We ran DFT-PBEsol on In2AlGa2As4Bi (C2221) and found that its cell volume per atom is 26.7 Å³ per atom. When rhombohedral Co1 F6 Rh1 (R-3, #148) is calculated with DFT-r2SCAN, the cell volume per atom is 11.8 Å³ per atom. When YU3Bi4 (Pm-3m) is calculated with DFT-PBEsol, the cell volume per atom is 30.4 Å³ per atom. We ran DFT-PBEsol on orthorhombic Co4 Ni2 Pd1 Pt5 (Imm2, #44) and found that its cell volume per atom is 12.9 Å³ per atom. When monoclinic ordered Ba<sub>1.5</sub>Sr<sub>0.5</sub>CuSi<sub>2</sub>O<sub>7</sub> (Cm, #8) is calculated with MACE-MPA-0 (machine-learned potential), the cell volume per atom is 15.5 Å³ per atom. When tetragonal Co1 Ge1 Ir1 Ti1 (I-4m2, #119) is calculated with SevenNet-l3i5 (machine-learned potential), the cell volume per atom is 13.6 Å³ per atom. When orthorhombic La1 Pd1 Sn2 (Cmcm, #63) is calculated with DFT-PBEsol, the cell volume per atom is 24.6 Å³ per atom. When CaIrP (P213) is calculated with DFT-r2SCAN, the cell volume per atom is 19.7 Å³ per atom. When orthorhombic Pd1 Rb2 Se2 (Immm, #71) is calculated with DFT-r2SCAN, the cell volume per atom is 29.6 Å³ per atom. When tetragonal Al3 Y4 Zn1 (P4/mmm, #123) is calculated with r2SCAN+SOC, the cell volume per atom is 23.2 Å³ per atom. We ran DFT-PBEsol on tetragonal Ag2 Cu1 In1 Se4 (I-42m, #121) and found that its cell volume per atom is 22.0 Å³ per atom. When Nb3Te (Pm-3n) is calculated with DFT-PBEsol, the cell volume per atom is 17.8 Å³ per atom. We ran vdW-DF2 on tetragonal Hf1 Ir2 Y1 (P4/mmm, #123) and found that its cell volume per atom is 20.3 Å³ per atom. We ran PET-MAD-S 1.6 (machine-learned potential) on Fr9Bi2Sb (Immm) (remark: doubtful: it relaxed to a cell whose proportions differ from the given one's by over 8%) and found that its cell volume per atom is 59.4 Å³ per atom. When rhombohedral Bi1 K1 Se1 Te1 (R3m, #160) is calculated with DFT-r2SCAN, the cell volume per atom is 33.8 Å³ per atom. We ran PET-MAD-S 1.6 (machine-learned potential) on tetragonal Cd1 Na2 Se4 Si1 (I-4, #82) and found that its cell volume per atom is 27.8 Å³ per atom. When monoclinic ordered PbSnTe<sub>1.25</sub>Se<sub>0.75</sub> (Cm, #8) is calculated with rev-vdW-DF2, the cell volume per atom is 31.3 Å³ per atom. When tetragonal Au3 Sb2 Sn1 (I4/mmm, #139) is calculated with DFT-PBEsol, the cell volume per atom is 22.7 Å³ per atom. We ran DFT-r2SCAN on Ag4ZnIn2 (C2/m) and found that its cell volume per atom is 19.3 Å³ per atom. We ran DFT-PBEsol on Ag6NiRh2Au3 (Cmmm) and found that its cell volume per atom is 15.7 Å³ per atom. We ran DFT-r2SCAN on trigonal Ni7 Pd1 Se8 (P-3m1, #164) and found that its cell volume per atom is 15.6 Å³ per atom. When SnGe2SiO8 (P2/m) is calculated with vdW-DF3-opt1, the cell volume per atom is 9.7 Å³ per atom. When tetragonal C1 Mn3 Si1 (I4/mcm, #140) is calculated with DFT-PBEsol (remark: doubtful), the cell volume per atom is 10.2 Å³ per atom. We ran DFT-PBEsol on rhombohedral Cl2 Fr1 K1 (R-3m, #166) and found that its cell volume per atom is 36.5 Å³ per atom.